DFT results

baddeleyite (ZrO2), Pt_Zr, charge +1, spin 1/2, about C1 symmetry, nucleus: Pt with 6 O at 1.93 to 2.10 Å, part of the defect, 1.93 Å from the atom with the most spin | PBEsol on HSE06 geometries (remark: transition-metal guests' couplings missed their lab check; the orbital term is left out, and may be large) | axial ¹⁹⁵Pt hyperfine coupling b (A∥ = a + 2b) -160 MHz
diamond-cubic Ge in Fd-3m, No. 227, Pt_Ge, at the measured lattice, charge +1, spin 1/2, about C3v symmetry, nucleus: Pt with 4 Ge at 2.41 Å, part of the defect and with the most spin | PBEsol on HSE06 geometries (remark: transition-metal guests' couplings missed their lab check; sensitive to the k-mesh; rough, as it's sensitive to the k-mesh; the orbital term is left out, and may be large) | axial ¹⁹⁵Pt hyperfine coupling b (A∥ = a + 2b) 197 MHz
zinc-blende SiC, Pt_Si, 3C polytype, charge -1, spin 3/2, about Td symmetry, nucleus: Pt with 4 C at 2.07 Å, part of the defect and with the most spin | r2SCAN on HSE06 geometries (remark: transition-metal guests' couplings missed their lab check; the orbital term is left out, and may be large; in a test radical the isotropic part was over 25% off the all-electron value) | axial ¹⁹⁵Pt hyperfine coupling b (A∥ = a + 2b) 0.00 MHz
diamond cubic Si, nearest-neighbor Sb_Si–Pt_Si pair, charge 0, spin 1/2, about Cs symmetry, nucleus: Pt with 3 Si at 2.30 to 2.33 Å and 1 Sb at 2.55 Å, part of the defect and with the most spin | r2SCAN on HSE06 geometries (remark: transition-metal guests' couplings missed their lab check; the orbital term is left out, and may be large; in a test radical the isotropic part was over 25% off the all-electron value) | axial ¹⁹⁵Pt hyperfine coupling b (A∥ = a + 2b) 280 MHz